Computed values

Crystal	System	Functional	Remark	Ground-state Bader charge of Cu [e]	Bader charge of Cu with the core hole (hole charge included) [e]
pristine copper (111) substrate	surface Cu atom (bonded to 9 Cu, and to Cl of the adsorbate; level with the adsorbate-free surface's top heavy atom; one of 3 alike) beside the adsorbed product of the step SiH2Cl2 → SiH2Cl* + Cl*, adsorbate coverage of 1.14 per nm²	r2SCAN on r2SCAN+rVV10 geometries	the product may have lower forms	0.14	0.64